Q: What does DFT (r2SCAN) give for double perovskite Sr2InNbO6 (space group P21/c)?
A: The highest polar LO phonon frequency is 731 cm-1.

Q: What does r²SCAN and HSE06 give for LiRhF6 (space group R-3)?
A: The highest polar LO phonon frequency is 714 cm-1.

Q: What does r²SCAN and r²SCAN+rVV10 give for Nd3S2Br5 (space group Pnma)?
A: The highest polar LO phonon frequency is 325 cm-1.

Q: What does PBEsol+U give for MgV2O4 (space group I41/a)?
A: The highest polar LO phonon frequency is 696 cm-1.